First-principles data

DFT-PBEsol gives YLu₅Al₂N₂ [I4/mmm] a reflectivity R(λ = 589 nm) of 57.55 %, a n at 589 nm of 4.368, an extinction coefficient κ (λ = 589 nm) of 3.514, a n at 193 nm of 1.320 and an extinction coefficient κ (λ = 193 nm) of 1.716.